DFT results

| formula | symmetry | theory | remark | result |
|---|---|---|---|---|
| InFeVBr6 | P312 | GGA-PBEsol | not the ground state | stiffness matrix element C13 11.19 GPa; stiffness matrix element C33 14.10 GPa; stiffness matrix element C44 8.66 GPa; highest spin magnetic moment among all atomic sites 3.529 μ_B; Hill-averaged Poisson ratio 0.284; polycrystalline P-wave velocity 2.513 km s⁻¹ |
| Ca2HfZrAs4 | P2/m | GGA-PBEsol | - | volume 22 Å³/atom |
| rhombohedral BaSrICl3 | R3m | DFT-LDA | - | computed electronic band gap 4.4 eV |
| trigonal Mn3Co4Ge2 | P-3m1 | r2SCAN meta-GGA | - | electronic density of states near the Fermi level (within about 0.2 eV) 0.476 states/eV per atom; degree of spin polarisation around EF 0.88 %; Hill shear modulus 81.48 GPa; Young's modulus E in the Hill approximation 204.4 GPa; stiffness matrix element C11 246.6 GPa; stiffness matrix element C12 80.48 GPa |
| V3Mo3Ge2 | R32 | LAK | - | electronic density of states near the Fermi level (within about 0.2 eV) 0.411 states/eV per atom |
| orthorhombic Ba2AgO3 | Immm | MACE-MPA-0 (machine-learned potential) | - | volume 19 Å³/atom |
| tetragonal NbPt2 | I4/mmm | MACE-MPA-0 (machine-learned potential) | - | stiffness matrix element C44 92.91 GPa; Hill-averaged Poisson ratio 0.409 |
| hexagonal LaCd3Al2 | P6/mmm | PET-OMat-S (machine-learned potential) | - | bulk modulus B0 56 GPa |